- Cu (Fm-3m), cleavage through a sheet of interstitial O in the (100) plane, 3.92 O per nm² or 1 per 4 primitive cells of the plane, neutral cell, cut between atomic planes 1.79 Å apart: DFT-r2SCAN (remark: not checked against measurements) change in work of separation per O solute atom vs. the undoped crystal, without surface relaxation -1.69 eV, ideal cleavage strength (rigid separation) 17.1 GPa, change in peak cohesive stress (σ_max − σ_max,pure)/σ_max,pure -27.5 %